DFT results

Task: estimate the r2SCAN+rVV10 result for Fm-3m Pt(100) on Pa-3 FeS2(100) (remark: this method failed a lab check: work of separation).
Answer: work of separation 2.76 J m⁻²

Q: What does r²SCAN give for Ba3O (space group Cmme) (remark: the magnetic order is undecided)?
A: The net magnetic moment μ is 0.12 μB/atom.

Task: estimate the HSE06 with r2SCAN's spin-orbit shift result for a bilayer with WSSe on top of WSi$_2$N$_4$.
Answer: calculated band gap E$_g$ of WSi$_2$N$_4$ 2.73 eV and calculated band gap E$_g$ of WSSe 1.90 eV

Q: What does r2SCAN+rVV10 with HSE06 band edges give for a Cs$_2$Se$_3$(010)/Ge(100) stack, fit 2?
A: The E$_v$(Cs$_2$Se$_3$) - E$_v$(Ge) is -0.671 eV and the E$_c$(Cs$_2$Se$_3$) - E$_c$(Ge) is 0.297 eV.

Q: What does r2SCAN+rVV10 give for a film of SrRuO$_3$(100) on BP(110)?
A: The smallest cross-interface atomic separation is 1.42 angstrom and the interfacial dipole is -0.511 eV.

Task: estimate the r²SCAN result for Y$_2$Hf$_2$N$_3$ (space group R-3m) (remark: the magnetic order is undecided).
Answer: net magnetic moment μ 0.07 μB/atom

Q: What does r2SCAN+rVV10 give for a film of ZrGeO$_4$(001) on Ge$_2$As$_2$Te$_5$(0001)?
A: The work of separation is 0.332 J m⁻², the smallest cross-interface atomic separation is 3.20 angstrom and the interfacial dipole is 0.167 eV.

Task: estimate the r2SCAN+rVV10 result for a bilayer with CdPSe$_3$ on top of InSe.
Answer: areal binding energy 11.9 meV/Å², d$_{interlayer}$ 3.52 angstrom and interfacial dipole -0.0461 eV

Q: What does r2SCAN+rVV10 with HSE06 band edges give for a monoclinic ZrO$_2$(11-1)/hexagonal CdSe(10-10) stack?
A: The E$_v$(ZrO$_2$) - E$_v$(CdSe) is -2.27 eV and the E$_c$(ZrO$_2$) - E$_c$(CdSe) is 1.47 eV.

Task: estimate the r²SCAN result for ScNiSn (space group Pnma).
Answer: shear modulus G 43 GPa and Young's modulus (Y) 115 GPa

Task: estimate the r2SCAN+rVV10 with HSE06 band edges result for a LiRhO$_2$(0001)/HfS$_2$(0001) stack.
Answer: E$_v$(LiRhO$_2$) - E$_v$(HfS$_2$) 0.379 eV and E$_c$(LiRhO$_2$) - E$_c$(HfS$_2$) 1.92 eV

Task: estimate the r²SCAN result for RhGe on InAs(110).
Answer: interface energy per unit area 0.661 J m⁻²